DFT results

* cobalt impurity diffusion along the Σ7 [-111](321) STGB of FCC copper: RPBE (remark: the same calculation in r2SCAN missed its lab check) activation energy for migration of the Co–vacancy pair on Cu sites along [-111] 0.73 eV, activation energy for migration of the Co–vacancy pair on Cu sites along [1-45] 0.73 eV, Em(Co_i) along [-111], interstitial or interstitialcy 0.75 eV, Em(Co_i) along [1-45], interstitial or interstitialcy 0.75 eV